{"compound": "KNaMg2Si4O10F2", "space_group": "C2/m", "system": "electrons", "method": "HSE06 with spin–orbit coupling", "thermoelectric power (TEP) at 900 K with doping of 1e+18 per cubic centimetre [uV/K]": -546, "thermoelectric power (TEP) at 900 K with doping of 1e+19 per cubic centimetre [uV/K]": -349, "thermoelectric power (TEP) at 900 K with doping of 1e+20 per cubic centimetre [uV/K]": -164}
{"compound": "TiCoAs", "space_group": "Pnma", "system": "CB electrons", "method": "HSE06 with spin–orbit coupling", "thermoelectric power (TEP) at 900 K with doping of 1e+18 per cubic centimetre [uV/K]": -14, "thermoelectric power (TEP) at 900 K with doping of 1e+19 per cubic centimetre [uV/K]": -14, "thermoelectric power (TEP) at 900 K with doping of 1e+20 per cubic centimetre [uV/K]": -19, "thermoelectric power (TEP) at 900 K with doping of 1e+21 per cubic centimetre [uV/K]": -45}